Simulation summary

r2SCAN run on Ga2Li4Mg (R-3m) finished: enthalpy of formation = -0.22 eV/atom